Simulation summary

Q: What does DFT (PBEsol) give for TlNaH₂O₂ (Pm)?
A: The theoretical smallest direct gap is 2.309 eV.

Q: What does MACE-MPA-0 (machine-learned potential) give for BST50 (P4mm)?
A: The formation energy is -3.3 eV/atom.

Task: estimate the DFT (r2SCAN) result for yttrium tantalum niobium oxide (Y₂TaNbO₈) (C2) (under uniaxial strain of -3% in the [010] direction).
Answer: theoretical band gap 4.2 eV

Task: estimate the DFT (PBE) result for safflorite (cobalt diarsenide) (Pnnm).
Answer: lattice constant a 5.119 Å, lattice constant b 5.902 Å, lattice constant c 3.113 Å, density 7.372 g/cm³ and mean distance to the nearest neighbour 2.353 Å
In the lab, CoAs2 (Pnnm) shows a density of 7.2 g/cm³ (safflorite, orthorhombic, mineral, specific gravity).

Task: estimate the PET-MAD-S 1.6+D3(BJ) (machine-learned potential) result for B₂NP (P6̄m2).
Answer: bulk modulus 97 GPa

Q: What does HSE06@PBE give for SiGe₅N₈ (Pm) ((001) plane strained biaxially by -3%)?
A: The theoretical smallest direct gap is 4.257 eV.

Task: estimate the SevenNet-0 (machine-learned potential) result for indium gallium aluminum arsenide (In₂GaAlAs₄) (Pm) (biaxially strained by +2% in the (001) plane, cell otherwise fixed).
Answer: energy relative to the unstrained cell 7.586 meV/atom and mean in-plane stress, positive in tension 2.187 GPa

Q: What does MACE-MPA-0 (machine-learned potential) give for intermetallic MoRu₃ (Pm3̄m)?
A: The volume is 14 Å³/atom.

Task: estimate the DFT (PBE) result for intermetallic PdAu₂Sn (P3m1) (at 8 GPa).
Answer: volume 18 Å³/atom

Q: What does DFT (PBEsol) give for SnSi₄Ge₅ (R3m) (under uniaxial strain of +1.6% in the [0001] direction)?
A: The density of states within about 0.2 eV of the Fermi level is 0.084 states/eV per atom, the energy relative to the unstrained cell is 2.392 meV/atom and the uniaxial stress, positive in tension is 2.163 GPa.

Q: What does GFN1-xTB (tight binding) give for SiGe (I4̄m2)?
A: The volume is 18 Å³/atom.

Q: What does DFT (PBEsol) give for GaPO4 (C2221) (-1.6% uniaxial strain along [010])?
A: The electron effective mass is 0.54 m_e.